{"formula": "TiGeO₄", "sg": "Cm", "case": "neutral vacancy on the oxygen sublattice (V_{O}) (site 7 of 8), vs. pure elements, 36 atoms/cell", "xc": "r2SCAN", "formation energy [eV]": 4.1}
{"formula": "In₅GaAs₂Sb₄", "sg": "Pm", "case": "neutral native antimony interstitial (Sbᵢ), vs. pure elements, 24 atoms/cell", "xc": "HSE06", "remark": "doubtful: it includes the strain energy of another functional's geometry", "formation energy [eV]": 1.3}
{"formula": "IrRh", "sg": "Pmmn", "case": "neutral vacancy on the iridium sublattice (V_{Ir}), 32-site supercell, μ_Ir at the Ir-rich limit", "xc": "r²SCAN+SOC", "remark": "doubtful: it includes the strain energy of another functional's geometry", "formation energy [eV]": 1.9}
{"formula": "ordered W₀.₈Mo₀.₂S₂", "sg": "R3m", "case": "neutral vacancy on the tungsten sublattice (V_{W}) (site 4 of 4), vs. pure elements, 45 atoms/cell", "xc": "TM", "remark": "doubtful: it includes the strain energy of another functional's geometry", "formation energy [eV]": 6.1}
{"formula": "Pt₃Au", "sg": "Pmmm", "case": "neutral vacancy on the platinum sublattice (V_{Pt}) (next to 4 Au and 8 Pt), 32-site supercell, μ_Pt at the Pt-rich limit", "xc": "PBEsol", "formation energy [eV]": 0.9}
{"formula": "Ag₇Cu₂", "sg": "C2/m", "case": "neutral native silver interstitial (Agᵢ), 36-site supercell, μ_Cu at the Cu-rich limit", "xc": "optB88-vdW", "remark": "doubtful: it includes the strain energy of another functional's geometry", "formation energy [eV]": 2.4}
{"formula": "SrZnB₂O₅", "sg": "C2", "case": "neutral native zinc interstitial (Znᵢ), vs. pure elements, 27 atoms/cell", "xc": "PBEsol", "formation energy [eV]": 2.4}
{"formula": "Ga₃Al₄As₇", "sg": "Imm2", "case": "neutral vacancy on the aluminum sublattice (V_{Al}) (site 2 of 2), vs. pure elements, 28 atoms/cell", "xc": "LAK", "remark": "doubtful: it includes the strain energy of another functional's geometry", "formation energy [eV]": 4.2}
{"formula": "Ga₃Al₄P₃Sb₄", "sg": "Cm", "case": "neutral vacancy on the gallium sublattice (V_{Ga}) (next to 2 P and 2 Sb), vs. pure elements, 42 atoms/cell", "xc": "PET-MAD-S 1.6 (machine-learned potential)", "formation energy [eV]": 2.5}
{"formula": "In₅Ga₃Te₄Se₄", "sg": "Cm", "case": "neutral vacancy on the indium sublattice (V_{In}) (site 5 of 5), vs. pure elements, 48 atoms/cell", "xc": "LDA", "remark": "doubtful: it includes the strain energy of another functional's geometry", "formation energy [eV]": 3.2}
{"formula": "TiRhCoZn", "sg": "F4̄3m", "case": "neutral antisite cobalt on the zinc sublattice (Co_{Zn}), vs. pure elements, 32 atoms/cell", "xc": "r2SCAN", "formation energy [eV]": 1.0}
{"formula": "PdAgO₂", "sg": "C2/m", "case": "neutral antisite silver on the palladium sublattice (Ag_{Pd}) (6-fold site), vs. pure elements, 24 atoms/cell", "xc": "PBEsol", "formation energy [eV]": 2.1}
{"formula": "Mg₂CdZn₄O₇", "sg": "R3m", "case": "neutral vacancy on the oxygen sublattice (V_{O}) (site 2 of 7), vs. pure elements, 42 atoms/cell", "xc": "PBEsol", "formation energy [eV]": 3.9}
{"formula": "PtPd₆Cu", "sg": "P4/mmm", "case": "neutral antisite copper on the platinum sublattice (Cu_{Pt}), vs. pure elements, 32 atoms/cell", "xc": "r²SCAN+SOC", "formation energy [eV]": -0.2}
{"formula": "IrZnGa₄", "sg": "I4/mcm", "case": "neutral antisite zinc on the gallium sublattice (Zn_{Ga}), vs. pure elements, 24 atoms/cell", "xc": "r²SCAN+SOC", "formation energy [eV]": 0.3}
{"formula": "Zr₂Sn₃S₅Se₅", "sg": "P3m1", "case": "neutral vacancy on the zirconium sublattice (V_{Zr}) (next to 6 S), vs. pure elements, 45 atoms/cell", "xc": "HSE06+D3(BJ)", "remark": "doubtful: it includes the strain energy of another functional's geometry", "formation energy [eV]": 9.4}
{"formula": "BaAg3Sb2", "sg": "P-1", "case": "neutral Sb vacancy (5-fold site), 24-atom cell, from the pure elements", "xc": "r2SCAN", "formation energy [eV]": 1.2}
{"formula": "Mg₂RhBiO₆", "sg": "R3", "case": "neutral vacancy on the magnesium sublattice (V_{Mg}) (site 2 of 2), vs. pure elements, 40 atoms/cell", "xc": "MACE-MPA-0 (machine-learned potential)", "formation energy [eV]": 5.9}
{"formula": "Co₅PtAl₆", "sg": "Cmmm", "case": "neutral antisite aluminum on the cobalt sublattice (Al_{Co}) (site 3 of 3), vs. pure elements, 36 atoms/cell", "xc": "PBEsol", "formation energy [eV]": 1.4}
{"formula": "Hf₂CSn", "sg": "R3̄m", "case": "neutral native hafnium interstitial (Hfᵢ), vs. pure elements, 28 atoms/cell", "xc": "PET-OMat-S (machine-learned potential)", "formation energy [eV]": 4.6}
{"formula": "Hf2Ta3VC6", "sg": "C2/m", "case": "neutral C vacancy (next to 3 Hf and 3 Ta), 36-atom cell, from the pure elements", "xc": "PBEsol", "formation energy [eV]": 0.8}
{"formula": "MgV2O2F6", "sg": "C2", "case": "neutral O interstitial, 33-atom cell, from the pure elements", "xc": "r2SCAN", "formation energy [eV]": 1.5}
{"formula": "CuBi₃O₆", "sg": "P2/m", "case": "neutral lithium interstitial (Liᵢ), vs. pure elements, 40 atoms/cell", "xc": "PBEsol", "formation energy [eV]": -1.6}
{"formula": "Co₃Pt₂Cu₃", "sg": "Pmmm", "case": "neutral antisite cobalt on the copper sublattice (Co_{Cu}) (next to 4 Co, 4 Cu and 4 Pt), vs. pure elements, 32 atoms/cell", "xc": "GAM", "remark": "doubtful: it includes the strain energy of another functional's geometry", "formation energy [eV]": -0.1}